First-principles data

With r²SCAN, we obtain for Sr₃Ir₄Ge₄ in I-43m, No. 217 a ΔH_f of -0.71 eV/atom.

Calculations on Mn₂Hf₃S₈ in C2/m, No. 12 with r²SCAN yield a ΔH_f of -1.55 eV/atom.